Computed values

We ran DFT (PBEsol) on an orthorhombic Pt5In2(110) slab [Cccm] (11.9 Å film) and found that its work function is 4.8 eV.
We ran DFT (r2SCAN) on a hexagonal HfZrPd4In2(11-20) slab [P-6m2] (6.7 Å film) and found that its work function is 4.4 eV.
We ran hybrid DFT (HSE06) on a slab cut parallel to the (001) plane of CsNaZnS2 (about 8 Å thick (on the ordered crystal's own axes), with Te for the outermost S) and found that its E_vac − E_VBM is 5.3 eV.
When tetragonal MgNb2Rh3 [P4/mmm] is calculated with DFT (r2SCAN), the N(E) within ~0.2 eV of EF is 0.839 states/eV per atom.
We ran DFT (r2SCAN) on Heusler CeCu2In and found that its N(E) within ~0.4 eV of EF is 0.733 states/eV per atom.
We ran DFT (r2SCAN) on orthorhombic Pd3AuIn [Cmcm] and found that its atomic volume is 17 A^3/atom.
We ran hybrid DFT (HSE06) on neutral Ar_i in rhombohedral CsNa2Bi [R-3m] (32-atom cell) and found that its calculated largest energy gap near the Fermi level is 0.426 eV and its calculated energy separation between the highest filled and lowest empty states is 0.426 eV.
When the (010) surface of Pt2GeBi [Pbcm] (10.9 Å film) is calculated with hybrid DFT (HSE06), the work function is 4.4 eV.
We ran hybrid DFT (HSE06) on monoclinic BaCa3La2Nb2O12 [Pm] and found that its average nearest-neighbor distance around Ba (CN = 5) is 2.644 angstrom and its average nearest-neighbor distance around Ca (CN = 5) is 2.424 angstrom.
We ran DFT (r2SCAN) on neutral Al_Ga (site 1 of 3) in tetragonal Y2Pd3Ga4Al [P-4m2] (30-atom cell) and found that its N(E) within ~0.4 eV of EF is 0.467 states/eV per atom.
When neutral W_Cr in tetragonal WCr4 [I4/m] (25-atom cell) is calculated with DFT (r2SCAN), the average outward displacement of the defect's nearest neighbors is 0.032 angstrom and the largest atomic shift in the host crystal is 0.047 angstrom.
We ran DFT (PBEsol) on Au_Ag in tetragonal Ba2RhAgN [P4/mmm] (1 in 6) and found that its substitution energy E_sub is -0.9 eV.
We ran r2SCAN+SOC on Al_Mg in orthorhombic MgYCu [Pbcm] (1 in 8) and found that its substitution energy E_sub is -0.7 eV.
When KHTeOF4 [P21] is calculated with DFT (r2SCAN), the calculated largest energy gap near the Fermi level is 5.833 eV and the calculated energy separation between the highest filled and lowest empty states is 5.833 eV.
When neutral P_As (next to 2 Al and 2 Ga) in triclinic Ga2Al2P3As [P1] (32-atom cell, from the pure elements) is calculated with MACE-MPA-0 (machine-learned potential), the formation enthalpy is -0.3 eV.
When Ti_Zr in cubic ZrAu2Al [Fm-3m] (1 in 8) is calculated with r2SCAN+rVV10, the N(E) within ~0.4 eV of EF is 0.346 states/eV per atom.
When orthorhombic BeZn2SSe2 [Imm2] is calculated with MACE-MPA-0 (machine-learned potential) (remark: without LO-TO splitting), the highest-frequency Γ mode without LO–TO splitting is 497 1/cm.
We ran DFT (PBEsol) on rhombohedral NiGaF6 [R-3] (remark: doubtful) and found that its lowest optical phonon frequency at Γ (imaginary shown as negative) is -94.59 1/cm.
We ran DFT (PBEsol) on a tetragonal MoRh(110) slab [P4/mmm] (7.7 Å film) and found that its surface energy σ is 3.2 J m⁻².
We ran hybrid DFT (HSE06) on a rhombohedral Co2Cu2Al(10-11) slab [R-3m] (8.8 Å film) (remark: doubtful: it includes the strain energy of another functional's geometry) and found that its surface energy σ is -0.7 J m⁻².
When monoclinic Sn7SiC4Ge4 [Cm] is calculated with DFT (r2SCAN), the average nearest-neighbor distance around Si (CN = 2) is 1.928 angstrom and the average nearest-neighbor distance around Sn (CN = 2) is 2.254 angstrom.
When the (001) surface of RaAg2SiSe4 [I222] (12.5 Å film) is calculated with DFT (r2SCAN), the E_vac − E_VBM is 4.9 eV.
When trigonal Ni4Co8PdPt3 [P3m1] is calculated with hybrid DFT (HSE06), the atomic volume is 13 A^3/atom.
When orthorhombic LaLuRh5B4 [Fmm2] is calculated with HISS+SOC, the calculated band-gap energy is 0.0 eV.